Compound & Symmetry & System & Functional & Mean outward shift of the defect site's first shell of neighbours [Å] & Largest shift of a host atom [Å] \\
\hline
CoPt$_{5}$ & #38 & neutral platinum vacancy ($\mathrm{V_{Pt}}$) (site 1 of 5), 36 atoms/cell & r2SCAN meta-GGA & -0.062 & 0.118 \\
Ca$_{2}$Ni$_{3}$P$_{4}$ & #115 & neutral nickel vacancy ($\mathrm{V_{Ni}}$) (site 3 of 3), 36 atoms/cell & r2SCAN meta-GGA & 0.094 & 0.149 \\